Crystal	Case	Method	Remark	¹³⁹La isotropic hyperfine coupling constant [MHz]	Anisotropic ¹³⁹La hyperfine coupling constant b (A∥ = a + 2b) [MHz]
hexagonal lanthana	Al replacing La next to Ge replacing La, charge 0, spin 1/2, about C1 symmetry, nucleus: La with 7 O at 2.38 to 2.80 Å, 5.42 Å from the atom with the most spin	DD-PBE0 on HSE06 geometries	this charge is never the stable one; the isotropic part lacks core polarization	17.6	2.46